crystal & space group & case & functional & remark & result \\
\hline
1T-niobium diselenide & - & constrained to the CrSe$_{2}$ lattice & r²SCAN & - & DOS within ~0.2 eV of E$_{F}$ 0.692 states/eV per atom; average electron speed at the Fermi level 4.082 10⁵ m/s \\
Hg1 Mg1 Se1 Te1 & P4/mmm, tetragonal & - & DFT-LDA & - & DOS within ~0.2 eV of E$_{F}$ 0.275 states/eV per atom; average electron speed at the Fermi level 7.750 10⁵ m/s; VRH shear modulus G 29.85 GPa; aggregate Young's modulus Y (VRH) 77.59 GPa; c$_{11}$ 110.4 GPa; c$_{12}$ 53.10 GPa \\
Br1 P1 Ru1 & P$\bar{6}$m2, hexagonal & at 0.5 GPa & DFT-LDA & - & DOS within ~0.2 eV of E$_{F}$ 1.030 states/eV per atom; spin polarization near the Fermi level -16.68 %; maximum spin magnetic moment on a single atom 1.405 μ_B \\
Au1 Cu1 Pd1 Sn1 & P3m1, trigonal & - & GGA-PBEsol & - & DOS within ~0.2 eV of E$_{F}$ 0.436 states/eV per atom; average electron speed at the Fermi level 7.152 10⁵ m/s \\
Cr1 Hf1 N3 Nb1 & P3m1, trigonal & ε_[0001] = +1%, uniaxial & GGA-PBEsol & - & DOS within ~0.2 eV of E$_{F}$ 0.354 states/eV per atom; spin polarization near the Fermi level -6.91 %; maximum spin magnetic moment on a single atom 1.933 μ_B; energy relative to the unstrained structure 0.846 meV atom⁻¹; uniaxial stress σ (positive in tension) 3.012 GPa \\
Ge1 Pd6 Si2 & P$\bar{6}$2m, hexagonal & +2% biaxial strain parallel to (0001) & r²SCAN & - & DOS within ~0.2 eV of E$_{F}$ 0.199 states/eV per atom; average in-plane stress (tensile positive) 1.578 GPa \\
PtNi3GeSi3 & Pm & - & GGA-PBE & - & DOS within ~0.2 eV of E$_{F}$ 0.301 states/eV per atom \\
ordered In$_{0.6}$Ga$_{0.4}$Sb & R3m, rhombohedral & -3% biaxial strain parallel to (0001) & r²SCAN & - & DOS within ~0.2 eV of E$_{F}$ 0.013 states/eV per atom \\
Co1 Mo1 Ru1 Ti1 & Pmmm, orthorhombic & - & GGA-PBE & - & DOS within ~0.2 eV of E$_{F}$ 1.312 states/eV per atom; average electron speed at the Fermi level 3.509 10⁵ m/s \\
Ba2 In1 O6 V1 & P4/mmm, tetragonal & - & GGA-PBE & - & DOS within ~0.2 eV of E$_{F}$ 0.102 states/eV per atom \\
As1 Ga3 P3 Sb1 & Cm, monoclinic & - & DFT-LDA & - & DOS within ~0.2 eV of E$_{F}$ 0.111 states/eV per atom \\
ordered Si$_{0.5}$Ge$_{0.2}$Sn$_{0.3}$ & R3m, rhombohedral & - & r²SCAN & doubtful & DOS within ~0.2 eV of E$_{F}$ 0.116 states/eV per atom \\
Al1 Co1 Cu1 & F$\bar{4}$3m, cubic & - & r²SCAN & - & DOS within ~0.2 eV of E$_{F}$ 1.222 states/eV per atom; average electron speed at the Fermi level 2.632 10⁵ m/s; spin polarization near the Fermi level -67.03 %; maximum spin magnetic moment on a single atom 1.607 μ_B \\
L11 PtPd & R-3m & at 3 GPa & r²SCAN & - & DOS within ~0.2 eV of E$_{F}$ 1.690 states/eV per atom; average electron speed at the Fermi level 3.688 10⁵ m/s \\
titanium disulfide & P$\bar{3}$m1, trigonal & ε_[1$\bar{1}$00] = +1.2%, uniaxial & AM05 & - & DOS within ~0.2 eV of E$_{F}$ 0.186 states/eV per atom; average electron speed at the Fermi level 3.334 10⁵ m/s \\
Cd1 Pb1 Te2 & P$\bar{6}$m2, hexagonal & at 1.5 GPa & revTPSS & - & DOS within ~0.2 eV of E$_{F}$ 0.426 states/eV per atom \\
Si6 Ta1 W1 Zr1 & P2, monoclinic & - & GGA-PBE & - & DOS within ~0.2 eV of E$_{F}$ 0.312 states/eV per atom \\
InBiS2 & P-6m2 & - & SCAN & - & DOS within ~0.2 eV of E$_{F}$ 0.188 states/eV per atom; average electron speed at the Fermi level 4.137 10⁵ m/s \\
C15 TaCo$_{2}$ & - & - & GGA-PBE & - & DOS within ~0.2 eV of E$_{F}$ 1.378 states/eV per atom; spin polarization near the Fermi level -24.17 %; maximum spin magnetic moment on a single atom 0.404 μ_B \\
Au1 B1 Br1 N1 & P3m1, trigonal & - & AM05 & doubtful & DOS within ~0.2 eV of E$_{F}$ 0.190 states/eV per atom \\
Cu3 Ru2 & R$\bar{3}$m, rhombohedral & - & GGA-PBE & - & DOS within ~0.2 eV of E$_{F}$ 0.769 states/eV per atom \\
Al3 Cu1 Ti2 & Cm, monoclinic & - & GGA-PBEsol & - & DOS within ~0.2 eV of E$_{F}$ 0.738 states/eV per atom \\
Mn2CoAuGe2 & P-6m2 & - & r²SCAN & not the ground state & DOS within ~0.2 eV of E$_{F}$ 0.527 states/eV per atom; spin polarization near the Fermi level -30.78 %; maximum spin magnetic moment on a single atom 3.699 μ_B \\
Ga1 La6 Mg1 & P4/mmm, tetragonal & - & GGA-PBEsol & - & DOS within ~0.2 eV of E$_{F}$ 1.282 states/eV per atom \\